Crystal  Space group  Case  Theory  Remark  Result  measured
KVCl₆  #148  keeping the RbVCl₆ lattice  DFT-r2SCAN  doubtful  ⟨ε∞⟩ 4.636; polarization-averaged long-wavelength refractive index 2.153  -
CrMn₂Ni  #123  +0.75% uniaxial strain parallel to [100]  DFT-PBEsol  doubtful  cell volume per atom 11.4 Å³/atom  -
CdAlAsS  #160  keeping the CdGaAsS lattice  SOGGA11-X  -  calculated minimum direct band gap 3.828 eV  -
10H-ZnS  -  (0001) in-plane biaxial strain of -0.8%  DFT-r2SCAN  -  calculated E_gap 2.74 eV  unstrained ZnS (phase not stated): band gap 3.8 eV (298 K)